Simulation summary

Ir_i in amorphous GeO2, q = +3, midgap Fermi level, mean over the most stable site in each supercell | r2SCAN+rVV10 on r2SCAN geometries (remark: not checked against measurements; a learned potential made the glass) | solution energy referenced to bulk Ir: 5.00 eV | formation energy with μ_Ir set to the energy of an isolated Ir atom: -2.57 eV